Compound, Symmetry, System, Method, Remark, ⁹¹Zr hyperfine interaction tensor eigenvalue closest to zero [MHz], Intermediate-magnitude principal value of the ⁹¹Zr hyperfine tensor [MHz], Zirconium-91 principal hyperfine coupling (largest in magnitude) [MHz]
monoclinic zirconium dioxide, "P2_1/c, no. 14", "V_O-Nb_Zr complex, charge 0, spin 1/2, on the O site with 4 Zr at a mean 2.21 Å, about C1 symmetry, nucleus: Zr with 6 O at 2.07 to 2.22 Å, 3.39 Å from the atom with the most spin", HSE06, hardly checked against measurements for such a metal; the isotropic part is numerically unsure by about 3 MHz; the isotropic part lacks core polarization, 10.6, 13.1, 17.0